DFT results

Q: What does r²SCAN+rVV10 give for Y2ZnNiSe5 (#36)?
A: The formation energy is -1.38 eV/atom.

Q: What does r2SCAN give for the (11-20) Co9Si surface (#166)?
A: The work function is 4.91 eV.

Q: What does r2SCAN give for Ti2SiN4 (#11)?
A: The formation energy is -1.45 eV/atom.

Q: What does r2SCAN give for Hf5B2 (#139)?
A: The formation energy is -0.28 eV/atom.

Q: What does r2SCAN give for Ta4Mn5CoAl2 (#12)?
A: The density is 10.87 g/cm³, the energy above competing phases is 15 meV/atom, the cohesive energy is 5.21 eV/atom and the states at Fermi level is 0.47 per eV per atom.

Task: estimate the r²SCAN+U result for GaRuNbO6 (#2).
Answer: density 6.14 g/cm³ and energy above competing phases 28 meV/atom

Q: What does HSE06 give for Cs4WS5 (P21/m)?
A: The calculated band gap is 1.26 eV.

Task: estimate the r²SCAN+rVV10 result for GaSn3As5 (#81).
Answer: magnetic moment 0.00 μB/atom